Sc3Pt4Al (space group P4/mmm) by DFT-r2SCAN → nearest-neighbour Pt–Al distance 2.69 Å, nearest-neighbour Sc–Pt distance 2.82 Å
lithium nickel oxide Li2NiO2 (space group Immm, no. 71) by r2SCAN+U → absolute value of the nuclear quadrupole coupling constant of nickel 85.1 MHz, highest nuclear quadrupole resonance frequency of nickel 42.6 MHz, EFG tensor eigenvalue Vzz for O -5.88 ×10²¹ V/m², asymmetry parameter of the electric field gradient at O 0.43, absolute value of the nuclear quadrupole coupling constant of oxygen 3.64 MHz, highest nuclear quadrupole resonance frequency of oxygen 1.06 MHz
Ca1 Ge3 S4 (space group Cmcm, no. 63) by DFT-HSE06 → calculated min. direct gap 1.08 eV, calculated Eg^SOC 1.07 eV
magnesium cobalt iridium germanide Mg2CoIrGe2 (space group Ibam, no. 72) by DFT-r2SCAN → ρλ along the worst axis 25.7 ×10⁻¹⁶ Ω m²
Hf2MnCo5B2 (space group P4/mbm) by DFT-r2SCAN → shear modulus μ 134 GPa, E-modulus 333 GPa, Poisson's ratio ν 0.24, calculated density 10.7 g/cc, bulk modulus −V(∂P/∂V) 215 GPa, universal anisotropy index A^U 0.11
Pd2Pt7 (space group P-31m) by DFT-r2SCAN → Pd–Pd nearest-neighbor distance 2.77 Å, Pt–Pt nearest-neighbor distance 2.77 Å
BaRhInGe (space group P4/nmm) by DFT-r2SCAN → nearest-neighbour Rh–Ge distance 2.45 Å, In–In nearest-neighbor distance 2.97 Å, nearest-neighbour Ba–Ge distance 3.41 Å
C17H21BrO (space group P2_1, no. 4) by r2SCAN+rVV10 shifted to the HSE06 gap → static refractive index n(0) 1.71, ε∞ 2.91, RI at 589 nm 1.74, birefringence Δn at long wavelengths 0.167, birefringence at 589 nm 0.185, Abbe coefficient 33
silver bismuth chloride AgBiCl4 (space group C2/c, no. 15) by r2SCAN+rVV10 → me* 1.90 mₑ
C18H8O2S2 (space group P2_1/c, no. 14) by r2SCAN+rVV10 → E_hull 233 meV per atom, crystal binding energy relative to isolated atoms 5.67 eV per atom, calculated density 1.73 g/cc
intermetallic Pt2CuSn (space group P4/mmm, no. 123) by DFT-r2SCAN → partial DOS of Pt 5d states at EF per eV and Pt atom 0.21, partial DOS of Cu 3d states at EF per eV and Cu atom 0.15, partial DOS of Sn 5s states at EF per eV and Sn atom 0.048, partial DOS of Sn 5p states at EF per eV and Sn atom 0.36
aluminum tungstate (Al2W3O12) (space group Pbcn, no. 60) by DFT-HSE06 → calculated min. direct gap 6.18 eV, calculated Eg^SOC 6.08 eV, calculated SOC-corrected minimum direct gap 6.12 eV